Simulation summary

amorphous InGaZnO4 with a low mass density of 5.53 g cm⁻³, O atom (bonded to 1 In, 1 Ga and 2 Zn; 3.33 Å from the defect) at an O vacancy holding one H (charge +1; as H on metal; the missing O was bonded to 2 In and 1 Zn; nearest metals In at 1.9 Å, In at 2.0 Å, In at 3.2 Å, Zn at 3.4 Å and In at 3.4 Å); HSE06 on r2SCAN geometries (remark: such values missed their lab check; a learned potential made the glass; includes a lasting rearrangement of the glass); electric quadrupole coupling constant C_Q of the O-17 nucleus: 2.78 MHz